Computed values

According to r2SCAN-D4//ωB97X-D3(BJ), the gas-phase dissociative ionization e⁻ + SiF2(NMe2) → SiF2⁺ + NMe2 + 2 e⁻ (remark: not checked against measurements) has a thermochemical onset at 0 K of 12.61 eV.